With HSE06, we obtain for a silicon monovacancy near the interface of Si$_{3}$N$_{4}$ with the (001) face of silicon (5.5 Å into the Si from interface 2, at a site bonded to 4 Si) (remark: one site in one model; this method missed its lab check) a (0/-1) charge transition level above the Si VBM of 1.07 eV, an energy from the 0/-1 defect level up to the conduction band minimum of silicon of 0.06 eV, a (0/-1) charge transition level above the a-Si$_{3}$N$_{4}$ VBM of 2.47 eV and a trap level (0/-1) below E$_{C}$ of a-Si$_{3}$N$_{4}$ of 1.98 eV.